Computed values

Task: estimate the PBEsol result for Ta6AgAu (space group P4/mmm) (2 + 2 superlattice).
Answer: near-Fermi-level density of states (DOS, window half-width ≈ 0.4 eV) 0.882 states/eV per atom

Task: estimate the HISS result for Pd3Se (space group Cmcm).
Answer: atomic volume 16.5 Å^3/atom